orthorhombic silicon disulfide [Ibam] by PBEsol on HSE06 bands + spin-orbit coupling => electron mobility (directional average, 300 K) 80.47 cm2/V·s, Tr(μ_h)/3 at T = 300 K 26.58 cm2/V·s
orthorhombic Ti₂Nb₂CN₃ [Imm2] by PBEsol => compression modulus 311 GPa
SrYAgSSe2 [Cmcm] by r2SCAN => atomic volume 24.6 Å³/atom
hexagonal V₂Rh₃Ir₃ [P-6m2] by r2SCAN => theoretical density 15.07 g/cc, nearest-neighbor distance averaged over all atoms 2.655 angstrom, length of lattice vector a 5.400 angstrom, c 4.308 angstrom, average distance from the Rh site to its 12 nearest neighbors 2.679 angstrom